gas-phase dissociation SiMe3I → SiMe2I + CH3 by PBE0-D3(BJ)//ωB97X-D3(BJ) (remark: not checked against measurements) => bond dissociation energy at 0 K 3.73 eV
gas-phase dissociation TaCl4(OEt) → TaCl4 + OEt by ωB97M-V//ωB97X-D3(BJ) (remark: not checked against measurements; a structure keeps a stray imaginary mode) => bond dissociation energy at 0 K 3.97 eV
reaction Hf(O)H(g) → HfO(g) + H(g) by B2GP-PLYP-D3(BJ)//ωB97X-D3(BJ) (remark: not checked against measurements) => bond dissociation energy at 0 K 2.12 eV
gas-phase dissociation Ir(CO)(PMe3) → Ir(CO) + PMe3 by r2SCAN-D4//ωB97X-D3(BJ) (remark: not checked against measurements) => bond dissociation energy at 0 K 2.41 eV
gas-phase dissociation AlCl(OEt) → Al(OEt) + Cl by CCSD(T)//ωB97X-D3(BJ) (remark: not checked against measurements) => bond dissociation energy at 0 K 2.94 eV
gas-phase dissociation In(vinyl)2 → In(vinyl) + C2H3 by ωB97M-V//ωB97X-D3(BJ) (remark: not checked against measurements) => bond dissociation energy at 0 K 1.41 eV
reaction COCl2(g) → CCl2(g) + O(g) by r2SCAN-D4//ωB97X-D3(BJ) (remark: not checked against measurements) => bond dissociation energy at 0 K 7.32 eV
gas-phase bond cleavage of CH3CF=CH2 giving CH3CCH2 + F, parent molecule: 2-fluoropropene by PBE0-D3(BJ)//ωB97X-D3(BJ) (remark: not checked against measurements) => bond dissociation energy at 0 K 5.22 eV